Simulation summary

Calculations on rhombohedral CdPbSeTe [R3m] (+1.6% axial strain along [0001] at fixed cross-section) with revTPSS yield an E(ε) − E(0) of 1.486 meV per atom and a tension-positive uniaxial stress of 1.117 GPa.
Calculations on PdCo7Si4 [Pmm2] with DFT (PBEsol) yield a cell volume per atom of 10.9 A^3/atom.
Calculations on monoclinic ordered Rb3Ga0.5Al0.5O3 [Cm] with DFT (PBE) yield a d_min(O–first shell) of 1.783 Å and a largest O–ligand distance in the first coordination shell of 1.970 Å.
With PBE+D3(BJ), we obtain for 1T-titanium ditelluride [P-3m1] (remark: without LO-TO splitting) a maximum zone-center phonon frequency (no LO-TO splitting) of 283 1/cm.
With DFT (PBE), we obtain for rhombohedral Al2Ga3N4As [R3m] (remark: doubtful) a density of states within about 0.2 eV of the Fermi energy of 0.123 states/eV per atom.
With SevenNet-0 (machine-learned potential), we obtain for tetragonal ordered Ga0.5Al0.5N [P4/mmm] (+1.6% (001) biaxial strain, out-of-plane dimension fixed) an E(ε) − E(0) of 8.490 meV per atom and a direction-averaged in-plane stress σ_ip (positive for tension) of 9.044 GPa.
Calculations on rhombohedral Ti2NiCoO6 [R3] (+2.4% uniaxial strain parallel to [0001]) with HSE03 (remark: not the ground state) yield a magnetic moment of 0.50 Bohr magnetons per atom.
With DFT (PBE), we obtain for monoclinic NiPtMo2Si4 [Pm] (using the Ti2PtNiSi4 cell parameters) a density of states within about 0.2 eV of the Fermi energy of 0.776 states/eV per atom.
Calculations on rhombohedral Al2Sc2YN5 [R3m] with DFT (PBE) (remark: doubtful: the gap is so narrow that the bands may be inverted) yield a conduction-band effective mass of 0.31 m0.
Calculations on MgZnTe2 [P3m1] (+1.6% biaxial strain in the (0001) plane, other dimensions held) with HSE03 yield a theoretical direct band gap of 1.925 eV.
With DFT (PBEsol), we obtain for trigonal AlIn5P2Sb4 [P3m1] a theoretical bandgap energy of 0.00 eV.
Calculations on HfGe2NbO8 [C222] with MACE-MPA-0 (machine-learned potential) yield a polycrystalline shear modulus in the Voigt-Reuss-Hill approximation of 44.47 GPa, a VRH Young's modulus of 120.2 GPa, a Voigt-Reuss-Hill Poisson ratio ν_VRH of 0.351, a polycrystalline P-wave velocity of 5.731 km s⁻¹, a transverse elastic wave velocity in the polycrystal of 2.745 km s⁻¹ and a Debye temperature Θ_D from the average sound velocity of 393.1 K.